Ta3NbMo2 [P4/mmm], (110) surface, 4.5 Å film by r2SCAN+SOC → density of states within about 0.2 eV of the Fermi energy 1.244 states/eV per atom
chromium diphosphide, (100)-cut slab, with a thickness of about 7 Å by r²SCAN → density of states within about 0.2 eV of the Fermi energy 0.479 states/eV per atom
BaAuGe [P-6m2], (11-20) surface, 6.7 Å film by r2SCAN+SOC → density of states within about 0.2 eV of the Fermi energy 0.773 states/eV per atom
AlBaSnZn2 [I4mm], (100) face, 4.6 Å thin film by r2SCAN+D3(BJ)+SOC → density of states within about 0.2 eV of the Fermi energy 0.477 states/eV per atom
AuBa2Se [Cmcm], (001) face, 11.8 Å thin film by vdW-DF3-opt2 → density of states within about 0.2 eV of the Fermi energy 0.676 states/eV per atom
HfN4Ti4 [I4/m], (001) face, 8.4 Å thin film by GGA-PBEsol → density of states within about 0.2 eV of the Fermi energy 0.444 states/eV per atom
AuLa3Zn2 [P4/mmm] by HISS → density of states within about 0.2 eV of the Fermi energy 0.647 states/eV per atom
In3Mg2Pd2 [C2/m] by optB88-vdW → density of states within about 0.2 eV of the Fermi energy 0.278 states/eV per atom
Hf2GaN [R3m], (11-20) surface, 6.3 Å film by HSE → density of states within about 0.2 eV of the Fermi energy 0.410 states/eV per atom
Al2Au2LaZn [P-3m1], (11-20) face, 4.4 Å thin film by GGA-PBEsol → density of states within about 0.2 eV of the Fermi energy 0.643 states/eV per atom
AsAuTe [Cm], (010) face, 4.0 Å thin film by LDA → density of states within about 0.2 eV of the Fermi energy 0.465 states/eV per atom
Bi2Mg6Rh [P-62m], (10-10) face, 14.0 Å thin film by HSE03 → density of states within about 0.2 eV of the Fermi energy 0.173 states/eV per atom
Mg2TiAu3 [P4/mmm], (110) surface, 8.9 Å film by r²SCAN → density of states within about 0.2 eV of the Fermi energy 0.554 states/eV per atom, maximum atom-resolved spin moment 1.221 Bohr magnetons
BiNiZr [Cmcm], 2D form, 2-layer stack by r2SCAN+rVV10 → density of states within about 0.2 eV of the Fermi energy 0.541 states/eV per atom
AsBa2 [Fm-3m], (110) face, 16.4 Å thin film by HSE → density of states within about 0.2 eV of the Fermi energy 0.624 states/eV per atom
Ba2CaSr6 [C2/m], (110) face, 10.8 Å thin film by HSEsol → density of states within about 0.2 eV of the Fermi energy 1.187 states/eV per atom
BaCaSr4 [P4/mmm] by GGA-PBEsol → density of states within about 0.2 eV of the Fermi energy 1.216 states/eV per atom, G_VRH 6.22 GPa, isotropic Young's modulus in the Voigt–Reuss–Hill (VRH) scheme 15.98 GPa, elastic tensor component C11 13.97 GPa, elastic tensor component C12 11.71 GPa, elastic tensor component C13 10.90 GPa
Hf6NZr2 [Fm-3m], (111) face, 20.6 Å thin film by GGA-PBEsol → density of states within about 0.2 eV of the Fermi energy 1.098 states/eV per atom
GdPdAl [P-62m], (10-10) surface, 6.2 Å film by HSE (remark: doubtful) → density of states within about 0.2 eV of the Fermi energy 0.541 states/eV per atom
PdTi [P4/mmm], (110) face, 15.8 Å thin film by r²SCAN → density of states within about 0.2 eV of the Fermi energy 1.316 states/eV per atom
N2TaW [P3m1], (11-20) face, 6.0 Å thin film by HSE (remark: doubtful: the cells may differ in a second way, such as a distortion that only some of them made, so their differences needn't come from the stated change) → density of states within about 0.2 eV of the Fermi energy 0.258 states/eV per atom
Pd3Ta [Pmmn], (001) face, 14.5 Å thin film by MS-PBEl → density of states within about 0.2 eV of the Fermi energy 0.526 states/eV per atom
AlV5 [Cmmm], (100) face, 4.3 Å thin film by r2SCAN+D3(BJ)-ATM → density of states within about 0.2 eV of the Fermi energy 1.134 states/eV per atom
FeGeRh2, (100)-cut slab, around 8 Å in thickness, indices relative to the ordered structure's axes, outermost Fe exchanged for Co by HSE → density of states within about 0.2 eV of the Fermi energy 0.336 states/eV per atom, spin polarisation near the Fermi level -27.13 %, maximum atom-resolved spin moment 3.587 Bohr magnetons